Computed values

Compound & System & Theory & Remark & Result \\
\hline
bare amorphous Al2O3 & bis(ethylbenzene)molybdenum adsorbed, 1.11 nm² cell & ωB97M-V//r²SCAN+rVV10 & not checked against measurements; crowded by its periodic images; includes a rearrangement of the surface; one patch of a glass that a learned potential made & adsorption energy for molecular (undissociated) adsorption, negative if favorable -1.96 eV \\
clean ruthenium (10-10) surface & reaction Ru(EtCp)2 → C14H17Ru* + H* (by C-H scission; Ru(EtCp)2 = bis(ethylcyclopentadienyl)ruthenium) at a full inhibitor layer of (dimethylamino)trimethylsilane (bound by SiMe3(NMe2) → SiC5H14N* + ½ H2; 2.2 per nm²), less one molecule per cell,, cell footprint 0.92 nm², gas pressure set to 10 Pa & transition-state theory on r²SCAN+rVV10 & not checked against measurements; assumes that the H is carried off; crowded by its periodic images; its electronic state is in doubt; r2SCAN+rVV10's magnetism here may be an artefact; with estimated vibrations & log₁₀ of the net reaction rate per surface site (s⁻¹) at 150 °C, side reactions ignored 4.2; log₁₀ of the net reaction rate per surface site (s⁻¹) at 250 °C, side reactions ignored 4.1; log₁₀ of the net reaction rate per surface site (s⁻¹) at 350 °C, side reactions ignored 4.1 \\
amorphous SiO2 bearing 4.1 fluorine atoms per square nanometer & reaction F* + Hf(MeCp)2Me(OMe) → Me* + Hf(MeCp)2F(OMe) (Hf(MeCp)2Me(OMe) = methoxo(methyl)bis(methylcyclopentadienyl)hafnium), simulation cell cross-section 1.45 nm² & ωB97M-V//r²SCAN+rVV10 & r2SCAN+rVV10 missed its lab check on barriers; a lower path may exist; one patch of a glass that a learned potential made; the slab has a lower form & transition-state energy relative to the separated reactants 0.23 eV \\
amorphous Si3N4 with surface densities of 4.3 NH2 and 4.3 NH per nm² & tetrakis(dimethylamido)hafnium adsorbed on a full inhibitor layer of phenol (bound by phenol → C6H5O* + H*; 1.7 per nm²), simulation cell cross-section 1.16 nm² & transition-state theory on optB88-vdW//r²SCAN+rVV10 & not checked against measurements; one patch of a glass that a learned potential made; the slab has a lower form; with estimated vibrations & Arrhenius activation energy Ea,des for desorption of the intact molecule, T = 250 °C 1.30 eV; decadic logarithm of the molecular desorption rate constant in s⁻¹ at 150 °C 3.6; decadic logarithm of the molecular desorption rate constant in s⁻¹ at 250 °C 6.6; decadic logarithm of the molecular desorption rate constant in s⁻¹ at 350 °C 8.6 \\
bare TiN(100) & reaction [C2H5S]* + Ru(EtCp)2 → EtCp* + [C2H5S]Ru(EtCp) (Ru(EtCp)2 = bis(ethylcyclopentadienyl)ruthenium) at a full inhibitor layer of diethyl disulfide (bound by Et2S2 → 2 C2H5S*; 2.8 per nm²), 1.78 nm² cell, gas at 10 Pa & transition-state theory on rev-vdW-DF2//r²SCAN+rVV10 & not checked against measurements; from a constrained structure, not a true saddle; its electronic state is in doubt; with estimated vibrations & log10 of the first-order rate constant for reaction of the adsorbed species, in s⁻¹, at 250 °C -36.8 \\
clean tungsten (110) surface & reaction SiH(NMe2)3 → Si(NMe2)3* + H* (SiH(NMe2)3 = tris(dimethylamino)silane) at a full inhibitor layer of aniline (bound by aniline → C6H6N* + ½ H2; 2.7 per nm²), cell footprint 1.48 nm², gas pressure set to 10 Pa & transition-state theory on rev-vdW-DF2//r²SCAN+rVV10 & not checked against measurements; with estimated vibrations & Arrhenius Ea of the reaction from the adsorbed state at 250 °C 1.63 eV; log10 of the first-order rate constant for reaction of the adsorbed species, in s⁻¹, at 250 °C -5.4; log10 of the back-reaction rate constant in s⁻¹ at 250 °C -4.2; log10 of the probability of reaction per gas-surface collision at 250 °C -17.8 \\
hydroxylated monoclinic HfO2(-111), with 2.3 terminal OH and 2.3 bridging OH per nm² & reaction O-[C3H9Si]* + Ru(EtCp)2 → O-Ru(EtCp)* + [C3H9Si]EtCp (Ru(EtCp)2 = bis(ethylcyclopentadienyl)ruthenium) at a full inhibitor layer of (dimethylamino)trimethylsilane (bound by SiMe3(NMe2) + H* → SiC3H9* + C2H7N; 3.1 per nm²), 1.31 nm² cell, gas at 10 Pa & transition-state theory on HSE06-D3(BJ)//r²SCAN+rVV10 & not checked against measurements; crowded by its periodic images; from a constrained structure, not a true saddle; with estimated vibrations & Arrhenius Ea of the reaction from the adsorbed state at 250 °C 6.15 eV; log10 of the first-order rate constant for reaction of the adsorbed species, in s⁻¹, at 250 °C -46.1 \\
clean molybdenum (110) surface & reaction MoF6 → MoF4* + F* + F* at a full inhibitor layer of (dimethylamino)trimethylsilane (bound by SiMe3(NMe2) → SiC5H14N* + ½ H2; 2.0 per nm²), simulation cell cross-section 1.54 nm² & r²SCAN+rVV10 & not checked against measurements; other bonds change too; the inhibitors move aside, over an unknown barrier & transition-state energy relative to the separated reactants -3.53 eV; reaction energy to the adsorbed products, relative to the separated reactants -4.44 eV \\
disordered RuO2 layer on Ru(0001), with 3.8 OH per nm² (a model of ruthenium's native oxide), carrying the product of O-H* + RuO4 → O-RuO3(OH)* & reaction RuO3(OH)* + H2 → (RuO3(OH)·H2)* (with its H-H bond parted), 1.57 nm² cell, gas at 10 Pa & transition-state theory on rev-vdW-DF2//r²SCAN+rVV10 & not checked against measurements; its electronic state is in doubt; one patch of a glass that a learned potential made; the reference surface relaxed to a lower form; the surface rearranged as it relaxed & Arrhenius Ea of the reaction from the adsorbed state at 250 °C 0.81 eV; log10 of the first-order rate constant for reaction of the adsorbed species, in s⁻¹, at 250 °C 4.7; log10 of the back-reaction rate constant in s⁻¹ at 250 °C -9.8; log10 of the probability of reaction per gas-surface collision at 250 °C -11.4 \\
Si(100)-(2×1):H with one H per dimer atom & reaction Si-H* + Ru(dmpd)2 → Si-Ru(dmpd)* + Hdmpd (with further changes of bonds; Ru(dmpd)2 = bis(2,4-dimethylpentadienyl)ruthenium), cell footprint 1.18 nm², gas pressure set to 10 Pa & transition-state theory on rev-vdW-DF2//r²SCAN+rVV10 & this method missed its lab check on sticking probabilities; a lower path may exist; crowded by its periodic images; other bonds change too; the saddle may be that of another motion & log₁₀ of the net reaction rate per surface site (s⁻¹) at 150 °C, side reactions ignored -8.6; log₁₀ of the net reaction rate per surface site (s⁻¹) at 250 °C, side reactions ignored -7.0; log₁₀ of the net reaction rate per surface site (s⁻¹) at 350 °C, side reactions ignored -6.0; log₁₀ of the net reaction rate per surface site (s⁻¹) at 450 °C, side reactions ignored -5.1 \\
bare Co(0001) & reaction MoCl5 → MoCl5* (between the inhibitors) at a full inhibitor layer of butylphosphonic acid (bound by BuPO3H2 → PC4H10O3* + ½ H2; 5.4 per nm²), less one molecule per cell,, 1.47 nm² cell, gas at 10 Pa & transition-state theory on r²SCAN+rVV10 & not checked against measurements; each molecule is taken to wait as the bound ion; from a constrained structure, not a true saddle; the adsorbed precursor is ionized, so this holds only at about one per cell; the inhibitors move aside, over an unknown barrier; the top may be a constrained point on the way into the layer; with estimated vibrations & log10 of the frequency factor for reaction of the adsorbed molecule in s⁻¹ at 400 °C 12.2; log10 of the first-order rate constant for reaction of the adsorbed species, in s⁻¹, at 400 °C 4.0 \\
clean copper (100) surface & reaction Hf(NMe2)4 → C8H23HfN4* + H* (by C-H scission; Hf(NMe2)4 = tetrakis(dimethylamido)hafnium) at a full inhibitor layer of aniline (bound by aniline → C6H6N* + ½ H2; 3.9 per nm²), less one molecule per cell,, cell footprint 1.01 nm², gas pressure set to 10 Pa & transition-state theory on rev-vdW-DF2//r²SCAN+rVV10 & not checked against measurements; a product has no bond to the surface, and might desorb; assumes that the H is carried off; from a constrained structure, not a true saddle; the inhibitors move aside, over an unknown barrier; with estimated vibrations & log₁₀ of the net reaction rate per surface site (s⁻¹) at 150 °C, side reactions ignored -10.8; log₁₀ of the net reaction rate per surface site (s⁻¹) at 250 °C, side reactions ignored -9.8; log₁₀ of the net reaction rate per surface site (s⁻¹) at 350 °C, side reactions ignored -9.0 \\
amorphous MoO3 with 4.1 × 10¹⁴ OH/cm² (model of Mo native oxide) & H2 adsorbed on a full inhibitor layer of bis(dimethylamino)dimethylsilane (bound by SiMe2(NMe2)2 + H* → SiC4H12N* + C2H7N; 2.0 per nm²), simulation cell cross-section 1.46 nm² & transition-state theory on rev-vdW-DF2//r²SCAN+rVV10 & r2SCAN+rVV10 missed its lab check on layers' densities and losses; one patch of a glass that a learned potential made & Arrhenius activation energy Ea,des for desorption of the intact molecule, T = 250 °C 0.03 eV; decadic logarithm of the molecular desorption rate constant in s⁻¹ at 150 °C 12.7; decadic logarithm of the molecular desorption rate constant in s⁻¹ at 250 °C 12.8; decadic logarithm of the molecular desorption rate constant in s⁻¹ at 350 °C 12.9; decadic logarithm of the molecular desorption rate constant in s⁻¹ at 450 °C 12.9 \\